crystal & symmetry & case & theory & remark & EA [eV] \\
\hline
YInI₆ & - & V_{Y}⁰ in a sheet, periodic cell with 32 atoms & HSE06 & - & 5.41 \\
(110)-oriented MgScGa surface & F4̄3m, cubic & thickness t = 9.0 Å & N12-SX & - & 3.57 \\
(100)-oriented Rb₂HOCl surface & P2₁/m, monoclinic & thickness t = 12.5 Å & r2SCAN+rVV10 & - & 0.66 \\
(112̄0)-oriented ilmenite nickel titanium trioxide surface & - & thickness t = 5.0 Å & r²SCAN & not the ground state & 4.99 \\
BeZnS2 & Pmn21 & (010) surface, 14.5 Å film & rev-vdW-DF2+U & - & 3.22 \\
ZrP2O6F2 & P-3m1 & sheet, 1 layer & vdW-DF2 & - & 4.42 \\
(100)-oriented Ag₂CdGeS₄ surface & I4̄2m, tetragonal & thickness t = 11.2 Å & HSE06 & - & 4.88 \\
(112̄0)-oriented ordered Mg₀.₂₅Cd₀.₇₅S₀.₂₅Te₀.₇₅ surface & P3m1, trigonal & thickness t = 4.5 Å & PBEsol & - & 3.22 \\
Ge2SSe & Pmc21 & sheet, 3 layers & rev-vdW-DF2 & doubtful & 3.69 \\
ZrS₂ (zirconium disulphide) & P2₁/m, monoclinic & (100) slab, thickness t = 19.2 Å & EV93 & - & 4.32 \\
(010)-oriented CsPbAs surface & R3m, rhombohedral & thickness t = 6.5 Å & r2SCAN+rVV10 & - & 2.53 \\
Pt2S3Se & - & neutral S-on-Se antisite in a sheet, 36-atom cell & r2SCAN+D3(BJ) & doubtful & 4.53 \\
(010)-oriented Cd₃SeTe₂ surface & Cc, monoclinic & thickness t = 6.7 Å & HSE06 & - & 3.61 \\
(010)-oriented Sr₂AlGeP surface & P2₁/m, monoclinic & thickness t = 4.2 Å & HISS & - & 1.78 \\
Ba2HgAsBi & Cmc21 & (100) surface, 9.6 Å film & PBEsol & - & 3.10 \\
HfSnS₄ & C2/c, monoclinic & freestanding sheet, 2L & rVV10 & - & 5.92 \\